DFT results

| formula | symmetry | theory | result |
|---|---|---|---|
| V2MoIn | P4/mmm | DFT-r2SCAN | electrons per atom (filled shells, In 5p) 2.5; band centre from the Fermi level (filled shells, In 5p) -3.15 eV |
| La2MnAgN | P4/mmm | DFT-r2SCAN | electrons per atom (filled shells, Ag 4d) 9.7; band centre from the Fermi level (filled shells, Ag 4d) -5.11 eV; electrons per atom (filled shells, N 2p) 4.1; band centre from the Fermi level (filled shells, N 2p) -3.97 eV |
| Y2PdSe | Cmcm | DFT-r2SCAN | electrons per atom (filled shells, Y 4d) 2.0; band centre from the Fermi level (filled shells, Y 4d) -2.76 eV; electrons per atom (filled shells, Pd 4d) 9.3; band centre from the Fermi level (filled shells, Pd 4d) -3.39 eV; electrons per atom (filled shells, Se 4p) 4.6; band centre from the Fermi level (filled shells, Se 4p) -4.87 eV |
| SrGa2P2 | P21/c | DFT-r2SCAN | electrons per atom (filled shells, Ga 4s) 1.1; band centre from the valence band top (filled shells, Ga 4s) -6.72 eV; electrons per atom (filled shells, Ga 4p) 1.9; electrons per atom (filled shells, P 3p) 4.1; band centre from the valence band top (filled shells, P 3p) -2.62 eV |